Computed values

compound  space group  system  theory  electron affinity [eV]  measured
rock-salt LiBr  Fm-3m  (001) surface, 13.8 Å film  GGA-PBEsol  1.67  -
Al2MgH8  -  2D form  r²SCAN  2.80  -
orthorhombic Al4InP3As2  Imm2, orthorhombic  (100) surface, thickness t = 4.0 Å  GGA-PBEsol  3.80  -
monoclinic SiO2  Cc, monoclinic  (010) surface, thickness t = 12.8 Å  HSE06@PBE  3.91  SiO2 (amorphous): electron affinity 0.9 eV (298 K)